Relaxed structures from a DFT study of an O vacancy near the interface of amorphous La2O3 on amorphous SiO2

They can include metastable forms and reference structures, such as a clean host or a free molecule. Learned potentials proposed many of the starting structures, and made any amorphous part.

A periodic cell (La72O247Si70, charge -1, net moment 1 μB), relaxed in HSE06:
389
Lattice="11 11 0 -11 11 0 0 0 26.0342" pbc="T T T"
O 4.582 16.762 0.032
Si 1.326 3.857 0.088
La -6.071 10.444 0.104
La 4.855 10.421 0.094
Si 1.377 14.862 0.066
O 0.989 8.119 0.201
O -5.312 8.111 0.264
O 5.621 8.094 0.259
O 0.98 19.178 0.337
La 1.309 11.82 0.441
La -9.688 11.858 0.479
O -3.584 10.765 0.601
O 7.381 10.774 0.591
La -2.316 2.989 0.801
La -2.282 14.009 0.793
O 0.104 14.197 0.803
O 0.089 3.218 0.908
O 2.696 3.324 0.854
La -0.693 6.459 0.887
O -1.022 11.359 0.86
O 9.949 11.375 0.857
O 2.715 14.316 0.874
La -0.672 17.466 0.94
O 2.962 10.394 1.095
O -7.957 10.539 1.103
La 2.791 7.012 1.376
La 2.815 18.015 1.43
O -4.919 14.313 1.551
O 6.113 14.274 1.565
O -2.224 4.951 2.209
O -2.181 15.929 2.239
O 5.331 10.592 2.448
O -1.507 8.218 2.527
La -3.753 8.984 2.541
La 7.205 9 2.51
O -5.595 10.598 2.461
O -1.568 19.189 2.537
O 0.893 6.144 2.569
O 0.911 17.168 2.627
La -4.541 5.317 2.834
La -4.524 16.34 2.792
O 4.103 5.695 2.901
O 1.27 11.921 2.9
O -2.406 13.041 2.857
O 8.571 13.033 2.872
O -9.739 11.88 2.956
O 4.088 16.684 2.958
La -0.94 11.051 3.321
La 10.039 11.053 3.318
La 2.716 3.823 3.352
O -8.124 8.33 3.368
O 2.767 8.27 3.377
La 6.312 12.536 3.444
La -4.657 12.575 3.429
La 2.689 14.817 3.369
La -7.852 10.636 3.483
La 3.053 10.585 3.486
O 6.352 7.489 4.043
O -4.633 7.474 4.063
O -6.94 13.206 4.102
O 4.073 13.255 4.115
La -1.416 3.885 4.235
La 0.142 7.535 4.206
La -1.465 14.852 4.295
La 0.041 18.515 4.266
O -3.059 10.194 4.406
O 7.878 10.243 4.361
O -4.069 15.091 4.544
O -4.041 4.085 4.593
O 0.396 9.793 4.807
O 0.965 3.651 4.877
La 3.983 7.103 4.948
O 0.941 14.638 4.909
O 0.234 20.75 4.901
La -7.033 7.113 4.974
O -0.918 1.641 5.067
O -0.921 12.604 5.089
O 3.529 4.885 5.583
O -1.034 5.781 5.641
O 3.514 15.885 5.629
O -1.063 16.779 5.648
O -4.612 12.49 5.731
La 1.197 1.525 5.821
O 6.322 12.448 5.758
La 1.194 12.535 5.863
O -8.07 10.726 5.992
O 2.952 10.771 5.981
O 1.767 7.314 6.061
La -3.684 8.533 6.134
La 7.304 8.568 6.112
O 1.735 18.325 6.056
La -5.7 14.477 6.181
La 5.3 14.473 6.199
La 8.432 11.985 6.508
La -2.545 11.965 6.571
La 1.388 5.113 6.784
O 5.153 8.212 6.846
La 1.385 16.117 6.789
O -5.847 8.182 6.881
La 1.305 9.412 7.006
La 1.279 20.417 7.033
O -2.332 3.064 7.606
O -2.279 14.112 7.573
O -3.74 10.286 7.658
O 7.293 10.315 7.665
La -6.22 10.539 7.741
La 4.777 10.572 7.718
O -0.513 10.877 7.663
O 10.536 11.043 7.698
O 1.407 2.772 7.763
La -2.264 5.559 7.769
O 1.358 13.782 7.805
La -2.26 16.614 7.777
O -2.244 18.915 7.788
O -2.341 7.844 7.894
O -4.766 15.937 8.028
O -4.775 4.93 8.082
O -6.073 13.031 8.267
O 4.926 13.045 8.291
O -0.149 5.242 8.617
O -0.138 16.3 8.622
O -8.267 9.928 8.695
O 2.718 9.968 8.659
O 2.842 5.397 8.835
O 2.885 16.442 8.833
La -6.191 6.791 9.067
La 4.748 6.821 9.088
La -1.762 9.706 9.213
La 9.261 9.774 9.171
La -4.054 13.976 9.217
La -0.512 2.859 9.252
La 6.946 13.93 9.285
La -7.901 13.963 9.405
La -0.537 13.968 9.36
La 3.083 13.977 9.409
O -5.884 9.157 9.839
O 5.088 9.174 9.796
O -2.256 12.384 10
O 8.822 12.35 10.047
O -2.488 4.477 10.142
O -2.443 15.495 10.124
La 1.147 17.191 10.423
La 1.12 6.107 10.464
O 0.052 19.559 10.477
O -0.008 8.533 10.552
O 1.086 3.703 10.753
O 1.144 14.796 10.767
La 2.835 9.85 10.885
La -8.141 9.88 10.908
O 2.544 12.269 10.914
O 6.171 6.646 10.98
O -8.402 12.255 10.956
O -4.903 6.562 11.128
O 3.126 7.309 11.079
O 3.186 18.275 11.169
O 8.46 9.807 11.429
O -2.59 9.85 11.472
O -4.59 13.58 11.525
O 6.433 13.359 11.587
O 4.084 14.762 11.594
O -6.998 14.863 11.56
La -4.678 8.836 11.721
La 6.338 8.866 11.652
La -3.008 5.347 12.121
La -3.132 16.383 12.089
La 8.459 12.131 12.234
La -2.643 12.188 12.173
O 4.809 10.549 12.385
O -6.111 10.614 12.446
Si -5.738 14.291 12.413
Si 5.313 14.122 12.462
La 1.94 2.678 12.602
O -0.493 6.231 12.559
La 1.921 13.607 12.595
O -0.167 17.357 12.597
La -0.73 19.757 12.645
La -0.751 8.78 12.712
O -0.297 12.756 12.73
La 4.21 17.062 12.811
O -0.013 1.486 12.989
La 4.063 6.261 12.978
O 1.536 9.874 13.019
O -9.456 9.697 13.072
O -2.223 3.351 13.226
O 1.806 5.163 13.24
O 5.947 15.405 13.205
O -5.146 15.562 13.2
O -2.416 14.463 13.277
O -2.858 7.61 13.381
O -6.423 13.149 13.406
O 1.948 15.983 13.381
O 4.556 13.017 13.454
O -2.684 18.483 13.451
Si 4.761 11.402 13.729
Si -6.283 11.547 13.725
Si 0.405 5.721 13.82
O 5.813 7.738 13.792
O -5.354 7.684 13.907
Si 0.57 16.668 13.862
O 9.49 10.717 13.993
O -1.356 10.795 13.966
Si -0.434 12.072 14.211
Si -0.42 0.815 14.414
Si -8.971 10.221 14.503
Si 1.948 10.434 14.466
O -7.694 11.234 14.461
O 6.207 11.27 14.513
Si 7.194 7.71 14.609
Si -3.905 7.756 14.613
O 3.49 10.941 14.619
O -0.451 15.657 14.627
Si -1.602 3.506 14.696
O -0.352 4.547 14.663
O 3.155 7.416 14.704
O -4.962 11.402 14.687
O 1.095 11.821 14.739
Si -1.709 14.617 14.702
O 0.566 7.019 14.833
O 0.949 17.859 14.965
O -10.15 11.126 15.191
O -1.126 13.181 15.195
O -1.062 2.077 15.27
O -8.505 8.935 15.393
O 7.452 9.111 15.406
O -3.695 9.192 15.367
Si 1.872 7.749 15.545
O 3.528 17.397 15.462
O 1.543 9.352 15.594
O -2.78 4.105 15.655
O -3.603 6.624 15.744
Si 6.835 10.526 15.831
O -2.814 15.114 15.789
O -3.712 17.564 15.765
Si 2.225 18.4 15.781
Si -4.323 10.558 15.924
O 5.646 15.787 16.229
Si 4.671 5.128 16.396
Si -3.756 5.159 16.386
Si -3.868 16.129 16.491
O 7.955 11.445 16.56
Si 4.231 16.438 16.626
O -3.196 11.443 16.679
O 3.471 4.099 16.904
O 5.623 10.346 16.875
O -5.517 10.253 16.972
O 3.116 15.319 16.974
O 2.061 7.325 17.119
O 4.545 6.426 17.387
O 2.095 18.369 17.398
O 1.136 2.85 17.632
O 0.95 13.93 17.74
Si 8.414 12.144 17.937
O 4.478 17.41 17.894
O -3.324 5.153 17.963
Si 3.397 7.374 18.029
Si -2.71 12.175 18.029
O -0.979 1.322 18.055
Si 2.58 3.437 18.081
O -1.105 12.371 18.111
O -3.401 16.192 18.075
O 3.982 8.861 18.211
O -3.435 13.608 18.232
O 7.707 13.584 18.152
Si 2.379 14.532 18.178
Si 5.222 9.856 18.349
Si 3.339 18.43 18.446
Si -5.768 9.85 18.507
O -7.053 8.897 18.579
O -7.508 13.218 18.607
O 3.379 13.336 18.587
Si -0.096 2.546 18.651
O -1.081 3.837 18.771
Si -2.702 3.934 18.835
Si -0.246 13.573 18.775
O -1.242 14.838 18.983
Si -2.862 14.948 18.956
O -4.431 9.117 19.1
O 6.515 9.14 19.065
O 4.785 11.158 19.214
O 7.94 11.288 19.206
O 2.161 4.466 19.266
O -3.122 11.332 19.33
O -6.093 11.161 19.393
O 1.99 15.52 19.411
O 3.075 6.87 19.525
Si 3.756 12.267 19.737
Si -7.183 12.248 19.843
O 2.869 17.922 19.876
Si -3.351 9.914 20.018
Si 7.635 9.914 19.953
O 0.482 2.173 20.129
O -1.903 9.222 20.23
O 9.065 9.188 20.227
O 0.389 13.179 20.222
Si 2.676 5.553 20.341
O -8.517 11.483 20.335
O 2.423 11.521 20.264
O -3.129 4.039 20.39
O -3.387 15.028 20.481
Si 2.512 16.514 20.568
O 4.421 13.145 20.93
O 3.967 4.861 21.028
O -6.594 13.183 21.027
O 0.417 8.265 21.104
Si -9.87 12.011 21.066
Si 1.124 12.022 21.096
O 3.831 15.795 21.141
O 0.041 21.829 21.127
O 0.044 10.843 21.222
O 0.361 19.231 21.209
Si -0.691 9.417 21.309
Si -0.725 20.424 21.302
O -4.095 10.163 21.422
O 6.913 10.25 21.352
O 1.611 5.996 21.493
Si 4.464 14.487 21.823
O 1.482 16.935 21.756
Si -6.604 14.562 21.867
Si -3.437 3.82 21.951
Si 1.449 7.506 22.099
O 2.971 8.111 22.098
Si -3.562 14.792 22.059
O 5.969 14.846 22.199
Si 1.351 18.492 22.26
O 2.877 19.086 22.252
O -9.396 12.563 22.514
O 1.697 12.561 22.514
O -2.997 13.343 22.546
O 8.103 13.391 22.52
O -5.136 14.829 22.453
O -1.39 9.332 22.75
O -1.416 20.432 22.75
O -2.826 5.029 22.815
Si 6.349 10.153 22.828
Si -4.646 10.045 22.9
O -2.862 15.98 22.874
O 4.801 9.732 22.966
O -6.199 9.646 23.064
O -7.578 14.402 23.149
O 3.667 14.228 23.211
Si 3.931 8.415 23.346
Si -7.114 8.363 23.462
O 6.408 11.596 23.549
O 0.943 7.747 23.612
O -4.576 11.476 23.648
O -3.783 8.945 23.704
O 7.19 9.076 23.684
O -6.116 7.163 23.845
O 4.949 7.241 23.762
Si -8.565 13.221 23.752
Si 2.534 13.164 23.772
O 0.845 18.778 23.763
Si -2.2 8.663 23.944
Si -3.441 12.62 23.939
Si 7.575 12.688 23.895
Si -2.241 19.728 23.917
O -2.028 18.148 23.976
O -1.928 7.097 24.078
Si -2.673 5.663 24.293
Si -2.706 16.708 24.306
O -2.177 11.862 24.631
O 8.786 11.887 24.634
O 1.465 14.023 24.647
O 1.333 2.969 24.694
O 3.084 8.741 24.701
O 0.949 10.308 24.699
O -7.939 8.709 24.824
Si 1.381 8.801 24.841
O -10.034 10.339 24.775
O 3.374 12.274 24.824
O -7.614 12.385 24.751
O 6.966 13.742 24.919
O -4.11 5.993 24.995
O -4.039 13.661 24.98
O -4.145 17 25.024
Si 1.358 19.828 24.959
O -1.803 4.859 25.337
Si -5.469 6.829 25.322
Si 5.482 6.846 25.268
O -1.803 9.301 25.366
O 9.175 9.316 25.357
O -1.812 15.953 25.367
La -6.167 14.493 25.733
La 4.857 14.484 25.78
O 4.476 5.775 25.925
Si -2.153 10.802 25.911
Si 8.816 10.819 25.906
O 1.324 5.429 25.959
O 1.37 16.442 25.993

A periodic cell (La72O247Si70, charge -2), relaxed in HSE06:
389
Lattice="11 11 0 -11 11 0 0 0 26.0342" pbc="T T T"
O 4.578 16.759 0.03
Si 1.329 3.867 0.094
La -6.061 10.448 0.101
La 4.857 10.424 0.088
Si 1.379 14.854 0.075
O 0.992 8.123 0.184
O -5.32 8.109 0.269
O 5.619 8.094 0.262
O 0.985 19.175 0.336
La 1.309 11.807 0.439
La -9.686 11.866 0.475
O -3.582 10.751 0.595
O 7.382 10.78 0.59
La -2.308 2.997 0.81
La -2.278 14.003 0.798
O 0.107 14.185 0.81
O 0.094 3.219 0.912
O 2.699 3.332 0.857
La -0.69 6.476 0.891
O -1.023 11.358 0.855
O 9.95 11.38 0.861
O 2.719 14.308 0.88
La -0.671 17.464 0.942
O 2.969 10.386 1.092
O -7.946 10.56 1.097
La 2.795 7.041 1.385
La 2.818 18.016 1.439
O -4.929 14.327 1.549
O 6.12 14.281 1.565
O -2.214 4.959 2.222
O -2.172 15.92 2.246
O 5.336 10.604 2.442
O -1.512 8.236 2.527
La 7.198 9.006 2.508
O -5.587 10.615 2.459
O -1.587 19.171 2.528
O 0.897 6.176 2.574
La -3.762 8.996 2.562
O 0.911 17.19 2.635
La -4.539 5.328 2.829
La -4.52 16.355 2.781
O 4.105 5.707 2.901
O 1.264 11.9 2.888
O -2.417 13.031 2.856
O 8.579 13.044 2.879
O -9.747 11.871 2.95
O 4.089 16.676 2.96
La -0.938 11.036 3.318
La 10.041 11.059 3.325
La 2.715 3.841 3.356
O -8.063 8.344 3.354
O 2.801 8.291 3.382
La 6.321 12.542 3.448
La -4.671 12.605 3.424
La 2.693 14.806 3.383
La 3.071 10.607 3.492
La -7.843 10.651 3.48
O 6.352 7.494 4.045
O -4.632 7.472 4.071
O -6.97 13.194 4.096
O 4.064 13.22 4.099
La 0.116 7.529 4.227
La -1.432 3.889 4.26
La -1.478 14.838 4.309
La -0.003 18.497 4.28
O -3.056 10.178 4.434
O 7.873 10.249 4.354
O -4.087 15.096 4.525
O -4.046 4.098 4.585
O 0.371 9.777 4.82
O 0.96 3.668 4.882
O 0.935 14.632 4.912
O 0.211 20.728 4.897
La -7.031 7.11 4.977
La 3.987 7.111 4.955
O -0.911 1.641 5.077
O -0.924 12.592 5.076
O 3.53 4.885 5.579
O 3.518 15.87 5.624
O -1.082 16.768 5.649
O -1.06 5.799 5.652
O -4.603 12.513 5.721
La 1.209 1.539 5.823
O 6.353 12.478 5.753
La 1.178 12.524 5.884
O -8.085 10.728 5.99
O 2.936 10.771 5.994
O 1.728 18.319 6.037
O 1.764 7.308 6.056
La 7.304 8.576 6.112
La -3.675 8.524 6.156
La -5.695 14.493 6.194
La 5.317 14.485 6.214
La 8.447 11.989 6.531
La -2.545 11.953 6.56
La 1.405 5.116 6.807
La 1.386 16.112 6.79
O -5.847 8.178 6.888
O 5.156 8.224 6.85
La 1.305 9.401 7.017
La 1.27 20.412 7.029
O -2.252 14.105 7.55
O -2.321 3.081 7.606
O -3.748 10.288 7.655
O 7.292 10.316 7.669
La -6.223 10.532 7.748
O -0.484 10.916 7.661
O 10.537 11.025 7.699
O 1.407 2.771 7.768
La -2.25 5.578 7.801
La 4.775 10.557 7.755
O 1.37 13.79 7.803
La -2.264 16.611 7.793
O -2.225 18.918 7.765
O -2.31 7.868 7.915
O -4.741 15.906 8.009
O -4.768 4.94 8.083
O -6.074 13.018 8.258
O 4.942 13.051 8.292
O -0.135 5.251 8.636
O -0.132 16.307 8.619
O -8.271 9.91 8.695
O 2.721 9.922 8.668
O 2.856 5.376 8.833
O 2.889 16.454 8.822
La -6.196 6.802 9.078
La 4.752 6.845 9.136
La -1.73 9.74 9.234
La 9.258 9.759 9.178
La -4.036 13.952 9.201
La -0.503 2.877 9.27
La 6.955 13.935 9.293
La -7.891 13.951 9.414
La -0.528 13.959 9.357
La 3.093 13.982 9.409
O -5.883 9.169 9.843
O 5.097 9.196 9.809
O -2.241 12.361 9.984
O 8.823 12.365 10.041
O -2.484 4.484 10.148
O -2.425 15.457 10.113
La 1.147 17.193 10.422
La 1.174 6.096 10.503
O 0.034 19.554 10.476
O 0.024 8.598 10.57
O 1.104 3.696 10.761
O 1.153 14.805 10.755
O 6.29 6.701 10.904
La 2.816 9.824 10.907
La -8.137 9.889 10.915
O 2.544 12.277 10.89
O 3.151 7.303 11.049
O -8.397 12.25 10.97
O -4.898 6.571 11.131
O 3.193 18.274 11.164
O 8.464 9.828 11.436
O -2.589 9.857 11.476
O -4.611 13.518 11.483
O 6.434 13.356 11.591
O -7.002 14.849 11.55
O 4.091 14.765 11.591
La -4.672 8.846 11.729
La 6.343 8.871 11.687
La -3.003 5.363 12.13
La -3.087 16.41 12.084
La 8.466 12.14 12.234
La -2.641 12.209 12.173
O 4.779 10.545 12.403
Si -5.721 14.285 12.377
O -0.535 6.247 12.541
O -6.113 10.611 12.454
Si 5.314 14.12 12.465
La 1.97 2.696 12.625
La 1.921 13.603 12.584
O -0.168 17.361 12.585
La -0.745 8.81 12.728
O -0.308 12.787 12.71
La -0.735 19.764 12.655
La 4.21 17.062 12.811
O 0.008 1.508 12.995
O 1.504 9.961 13.005
La 4.066 6.246 13.128
O -9.453 9.701 13.072
O -5.083 15.567 13.093
O -2.226 3.36 13.229
O 1.768 5.209 13.197
O 5.946 15.405 13.208
O -2.42 14.474 13.275
O -2.865 7.628 13.392
O -6.399 13.159 13.398
O 1.949 15.99 13.368
O -2.673 18.51 13.45
O 4.551 13.019 13.455
Si 4.74 11.401 13.744
Si -6.279 11.558 13.726
Si 0.373 5.753 13.803
O 5.832 7.724 13.801
O -5.36 7.687 13.912
Si 0.568 16.671 13.853
O 9.498 10.739 13.988
O -1.354 10.828 13.957
Si -0.439 12.115 14.199
Si -0.409 0.833 14.414
O 3.052 7.7 14.522
Si -8.967 10.23 14.501
Si 1.916 10.486 14.466
O -7.699 11.255 14.452
O 6.187 11.265 14.525
Si 7.211 7.692 14.634
Si -3.914 7.764 14.623
O 3.467 10.962 14.643
O -0.451 15.665 14.613
Si -1.601 3.519 14.697
O -0.365 4.575 14.657
O -4.967 11.4 14.695
O 1.098 11.899 14.719
Si -1.732 14.642 14.716
O 0.526 7.062 14.799
O 0.955 17.87 14.947
O -10.148 11.128 15.193
O -1.135 13.202 15.191
O -1.051 2.094 15.271
O -8.495 8.943 15.388
O 7.455 9.116 15.408
O -3.708 9.194 15.386
Si 1.822 7.848 15.485
O 3.526 17.396 15.461
O 1.411 9.435 15.587
O -2.782 4.109 15.66
O -3.612 6.626 15.749
Si 6.826 10.52 15.838
O -2.808 15.125 15.807
O -3.676 17.55 15.762
Si 2.227 18.407 15.773
Si -4.327 10.568 15.938
Si 4.539 5.162 16.139
O 5.642 15.785 16.231
Si -3.761 5.16 16.39
Si -3.976 16.094 16.481
O 7.943 11.456 16.554
Si 4.226 16.436 16.626
O -3.192 11.448 16.681
O 3.453 4.094 16.927
O 5.625 10.338 16.892
O 2.072 7.371 17.024
O -5.517 10.271 16.994
O 3.113 15.317 16.976
O 4.532 6.424 17.287
O 2.092 18.374 17.39
O 1.118 2.846 17.634
O 0.94 13.938 17.744
Si 3.41 7.346 17.947
Si 8.403 12.143 17.935
O 4.472 17.409 17.893
O -3.331 5.151 17.968
Si -2.713 12.183 18.033
O -0.993 1.323 18.054
Si 2.585 3.415 18.067
O -1.107 12.374 18.118
O -3.425 16.197 18.071
O 3.975 8.841 18.213
O 7.692 13.582 18.162
Si 2.374 14.525 18.177
O -3.442 13.603 18.251
Si 5.21 9.834 18.357
Si 3.334 18.432 18.442
Si -5.771 9.852 18.524
O -7.056 8.896 18.577
O -7.549 13.143 18.573
O 3.37 13.323 18.578
Si -0.101 2.542 18.653
O -1.091 3.832 18.784
Si -2.71 3.93 18.841
Si -0.261 13.587 18.778
Si -2.882 14.969 18.942
O -1.256 14.846 18.986
O -4.437 9.106 19.11
O 6.503 9.13 19.087
O 4.772 11.142 19.222
O 7.933 11.278 19.199
O 2.165 4.382 19.317
O -3.122 11.321 19.325
O 3.022 6.833 19.435
O -6.097 11.143 19.436
O 2 15.51 19.418
Si 3.746 12.258 19.734
Si -7.2 12.24 19.842
O 2.86 17.921 19.87
Si -3.348 9.907 20.015
Si 7.631 9.909 19.954
O 0.461 2.152 20.134
O -1.9 9.213 20.225
O 9.063 9.184 20.23
O 0.384 13.192 20.224
Si 2.677 5.541 20.306
O 2.411 11.523 20.267
O -3.142 4.043 20.395
O -8.52 11.469 20.373
O -3.389 15.032 20.483
Si 2.516 16.513 20.567
O 4.408 13.148 20.923
O 3.987 4.909 21.03
O -6.617 13.216 20.999
O 0.431 8.281 21.091
Si -9.88 12.007 21.078
Si 1.112 12.031 21.095
O 3.841 15.804 21.144
O 0.034 21.821 21.148
O 0.029 10.854 21.224
O 0.36 19.224 21.21
Si -0.688 9.419 21.302
Si -0.729 20.416 21.307
O -4.079 10.158 21.427
O 6.931 10.262 21.362
O 1.617 6.001 21.465
Si 4.458 14.486 21.821
Si -6.613 14.589 21.847
O 1.487 16.931 21.758
Si -3.442 3.817 21.956
Si 1.462 7.506 22.074
O 2.987 8.109 22.08
Si -3.571 14.795 22.054
O 5.964 14.833 22.207
Si 1.353 18.489 22.259
O 2.88 19.082 22.251
O -9.42 12.575 22.525
O 1.689 12.565 22.515
O 8.104 13.39 22.523
O -5.144 14.821 22.456
O -3 13.348 22.552
O -1.387 9.321 22.742
O -2.835 5.025 22.824
Si 6.354 10.158 22.831
O -1.418 20.41 22.755
Si -4.642 10.045 22.899
O -2.877 15.981 22.883
O 4.806 9.735 22.957
O 3.405 3.424 23.127
O -6.195 9.643 23.058
O 3.658 14.23 23.207
Si 3.94 8.414 23.332
Si -7.111 8.363 23.46
O 0.957 7.745 23.592
O -4.58 11.476 23.648
O 6.407 11.599 23.559
O -3.781 8.949 23.711
O 7.188 9.081 23.696
Si -8.571 13.244 23.743
O -6.115 7.163 23.846
O 4.961 7.246 23.758
Si 2.53 13.163 23.772
O 0.849 18.775 23.764
Si -2.197 8.662 23.941
Si -3.444 12.62 23.94
Si 7.578 12.689 23.9
Si -2.245 19.723 23.929
O -2.04 18.144 24.003
O -1.93 7.095 24.076
Si -2.674 5.663 24.299
Si -2.718 16.699 24.317
O -2.181 11.856 24.626
O 8.791 11.887 24.633
O 1.333 2.99 24.695
O 3.09 8.741 24.686
O 0.956 10.306 24.684
O -7.614 12.41 24.74
O 1.464 14.02 24.654
O -7.937 8.713 24.821
Si 1.387 8.798 24.821
O -10.034 10.337 24.778
O 3.375 12.273 24.821
O 6.972 13.744 24.925
O -4.111 5.995 25.004
O -4.042 13.652 24.992
O -4.157 16.986 25.042
Si 1.361 19.827 24.959
O -1.802 4.865 25.344
Si -5.472 6.828 25.325
Si 5.474 6.847 25.269
O -1.792 9.297 25.361
O 9.177 9.319 25.364
O -1.819 15.944 25.373
La -6.171 14.503 25.722
La 4.859 14.481 25.784
O 4.456 5.786 25.919
Si -2.152 10.796 25.907
Si 8.819 10.822 25.909
O 1.32 5.438 25.975
O 1.368 16.433 26.005
